## NiCo2SnO6 (C2/m)
r²SCAN+U+rVV10 results
average volume per atom: 10.4 Å³ per atom

## NiFe3O5F (C2)
r²SCAN+U results
calculated density: 5.26 g cm⁻³
energy relative to competing phases: 29 meV atom⁻¹

## KHgP (P6_3/mmc)
r²SCAN+rVV10 results
net magnetization: 0.00 Bohr magnetons per atom

## BaIn2Ge6As2 (P-3m1), (0001)-oriented surface
DFT-r2SCAN results
work function φ: 1.41 eV